Simulation summary

| Crystal | System | Method | Remark | ΔE vs. AbC AcB stacking [meV per unit cell] | Perpendicular distance between facing atomic planes of neighbouring layers [Å] |
|---|---|---|---|---|---|
| an antiparallel bilayer of SnS2 midway between AbC AcB and AbC BaC stacking | at -2% biaxial strain, sites lettered from the bottom, anions in capitals | LDA | not checked against measurements | 18.71 | 2.991 |